Simulation summary

Crystal	System	Functional	Remark	Result
w-AlN	Gd on the Al site (Gd_Al)	r²SCAN	-	non-4f unpaired-electron count for net charge +1 1; non-4f unpaired-electron count for net charge 0 0.0
GaF3(01-12) surface at a six-coordinate site	reaction Ga(acac)* + 2 F* → Ga vacancy + GaF2(acac)(g) at a top Ga atom (originally bonded to 6 F), lateral cell area of 2.01 nm²	rev-vdW-DF2//r2SCAN+rVV10	not checked against measurements	energy change on desorption of the etch product 3.73 eV
bilayer-stepped 4H-SiC(000-1), otherwise H-saturated	reaction Cl* + H* → HCl(g) (recombinative desorption) at an atom of a step's edge and the lower terrace's nearest (Si-Cl and C-H), 2.62 nm² slab cell	r2SCAN+rVV10	the saddle may be that of another motion	TS distance between the Cl and H atoms that become bonded 1.31 Å; TS bond length of the C–H bond that is cleaved 2.66 Å; TS bond length of the Si–Cl bond that is cleaved 3.97 Å; lower bound on the magnitude of the imaginary frequency at the transition state 243 cm-1
bare Mo(110) versus amorphous Si3N4 with surface densities of 4.3 nm⁻² NH2 and 4.3 nm⁻² NH	initial uptake of bis(tert-butylimido)bis(dimethylamido)molybdenum after the inhibitor ethanol (100 Pa; a layer with a one-molecule gap in each cell wherever it stays), precursor gas at 10 Pa	transition-state theory on r2SCAN+rVV10 (no better than guessing on published processes)	this method missed its lab check on sticking probabilities; first steps on ideal surfaces, not a film's selectivity; one patch of a glass that a learned potential made; the slab has a lower form; this approach missed its lab check on selectivity; uptake on Mo(110) is rough; uptake on Si3N4 is rough	lg of the substrate-to-substrate uptake rate ratio, Mo(110) divided by Si3N4, T = 150 °C -23.5; lg of the substrate-to-substrate uptake rate ratio, Mo(110) divided by Si3N4, T = 250 °C -19.5
a-Si2N2O slab carrying 1.7 NH2, 3.4 OH and 3.4 NH per nm² of surface	etch step (*NH)(*O)SiF2 + HF(g) + HF(g) → (*O)SiF3···*NH2 + HF(g) (HF adding across the Si-N back bond, with a second HF as the proton's relay; once the site has reacted with 1 HF), Si–F = 1.58/1.60 Å, Si–O = 1.62 Å and Si–N = 1.68 Å at the reacting Si before the step, 1.18 nm² supercell	transition-state theory on r2SCAN+rVV10	this method missed its lab check on barriers; a higher saddle may lie on the way; its edge-sharing tetrahedra may be unusually reactive; one patch of a glass that a learned potential made; one site of one small amorphous model; the surface is metastable, as it has a lower form	log10 of the elementary-step rate constant in s⁻¹ from the adsorbed state at T = 25 °C -4.6; log10 of the elementary-step rate constant in s⁻¹ from the adsorbed state at T = 250 °C 2.3; log10 of the elementary-step rate constant in s⁻¹ from the adsorbed state at T = 600 °C 5.9
180-degree domain wall lying in (010) in ferroelectric Pca21 ZrO2	with the tetragonal pattern reversed and the polar layers in register, which is locally Pbca, strained across the polar axis by 0% along a and +3% along b	HSE06 on r2SCAN+rVV10 geometries	not checked against measurements	calculated bandgap (of a single domain, on the supercell's k-mesh) 5.4 eV; calculated bandgap (with the walls, on the supercell's k-mesh) 5.3 eV; VBM shift relative to a single domain -0.01 eV; conduction band edge energy referenced to the single-domain conduction band edge -0.14 eV
one Na atom on free-standing monolayer 1T-HfS2 with one S vacancy in the upper face	where it lands from above, in a periodic sheet of 47 atoms	r2SCAN+rVV10	the spin state depends on the k-mesh	HOMO level, with the atom-side vacuum level as zero -4.52 eV; lowest unoccupied eigenvalue aligned to the electrostatic vacuum potential on the atom's side -4.43 eV
Gd in place of Hf at the 180° domain wall on (010) in polar orthorhombic (Pca21) HfO2	with the tetragonal pattern reversed and the polar layers in register, which is locally Pbca, charge -1, defect at (0, 0, 0) of the non-polar parent's cell, one defect per 53 Å² of wall, wall moving with oxygen staying in its cation tetrahedron	PBEsol on r2SCAN+rVV10 geometries	not checked against measurements	total barrier to moving the same area of domain wall with no defect present 1.937 eV
methylated a-SiO2 representing SiOCH, with surface densities of 2.8 nm⁻² for Si-CH3 and 1.4 nm⁻² for OH	bis(ethylcyclopentadienyl)ruthenium adsorbed on a full inhibitor layer of (dimethylamino)dimethyl(3,3,3-trifluoropropyl)silane (bound by SiMe2(C2H4CF3)(NMe2) + H* → SiC5H10F3* + C2H7N; 0.7 per nm²), lateral cell area: 1.45 nm²	transition-state theory on HSE06-D3(BJ)//r2SCAN+rVV10	not checked against measurements; one patch of a glass that a learned potential made; the slab may have a lower form; with estimated vibrations	activation energy for molecular desorption from the Arrhenius equation at 250 °C 0.68 eV; decadic logarithm of the molecular desorption rate constant in s⁻¹ at 150 °C 10.1; decadic logarithm of the molecular desorption rate constant in s⁻¹ at 250 °C 11.7; decadic logarithm of the molecular desorption rate constant in s⁻¹ at 350 °C 12.7
Rh(CH3C(CH2)CH3)Cl2* on Al–Rh-terminated RhAl(110)	-	rev-vdW-DF2	some starts fell apart, so it may be short-lived	net charge of the adsorbed species by Bader analysis -1.29 e; ΔWF on adsorption, 1.01 nm² per adsorbate -0.69 eV; ω_max of the adsorbate (harmonic) 3109 cm-1
CsCl-type OsTi	at the r2SCAN equilibrium geometry	GGA-PBEsol	-	⟨v_F⟩ 7.87 ×10⁵ m/s
isolated neutral Mg–Os diatomic system	minimum-energy electronic state among those found	scalar-relativistic r2SCAN	-	energy of the next electron configuration found above the lowest at 2.4 Å separation 0.27 eV
isolated neutral O–Rh diatomic system	pair potential normalized to the Coulomb repulsion of the bare nuclei, lowest electronic state obtained	scalar-relativistic r2SCAN	not checked against measurements	V(r)/[Z₁Z₂e²/(4πε₀r)] at a separation of 1 Å 0.00712; V(r)/[Z₁Z₂e²/(4πε₀r)] at a separation of 1.1 Å 0.00414; V(r)/[Z₁Z₂e²/(4πε₀r)] at a separation of 1.2 Å 0.00202; V(r)/[Z₁Z₂e²/(4πε₀r)] at a separation of 1.3 Å 0.000554; V(r)/[Z₁Z₂e²/(4πε₀r)] at a separation of 1.4 Å -0.000415; V(r)/[Z₁Z₂e²/(4πε₀r)] at a separation of 1.5 Å -0.00101
gaseous Ir(dmae)2	name: bis(2-dimethylaminoethoxo)iridium	ωB97M-V//ωB97X-D3(BJ)	not checked against measurements; spin-contaminated	vertical ionization energy 6.07 eV
reaction Co(CH3CH(CH2)NC(CH3)NCH(CH3)CH3)(iPr-amd)* → Co(iPr-amd)* + CH3CH(CH2)NC(CH3)NCH(CH3)CH3* on Co/Si-terminated CoSi(100)	iPr-amd: N,N'-diisopropylacetamidinate	harmonic transition-state theory on r2SCAN+rVV10//rev-vdW-DF2	the same calculation in rev-vdW-DF2 missed its lab check on barriers; the energy of spin polarization is rev-vdW-DF2's; the barrier may be far too high, as the path may not begin at the reactant's lowest pose; an earlier saddle may be higher; no saddle was found on the path; the slab's lower magnetic state isn't used	base-10 logarithm of the forward reaction rate constant in s⁻¹ at 200 °C 3.9; base-10 logarithm of the forward reaction rate constant in s⁻¹ at 300 °C 5.7; base-10 logarithm of the forward reaction rate constant in s⁻¹ at 400 °C 7.0; log10 of the reverse rate coefficient in s⁻¹ per surface site at 300 °C, for unit coverages of the reacting species -0.8
gaseous dioxane	name: 1,4-dioxane	binary-encounter-Bethe (BEB) theory on Hartree-Fock orbitals with an ωB97M-V threshold	not checked against measurements	total electron ionization cross section at 10 eV 0.0704 Å²; total electron ionization cross section at 12 eV 0.289 Å²; total electron ionization cross section at 15 eV 1.01 Å²; total electron ionization cross section at 20 eV 3.20 Å²; total electron ionization cross section at 30 eV 7.21 Å²; total electron ionization cross section at 50 eV 11.1 Å²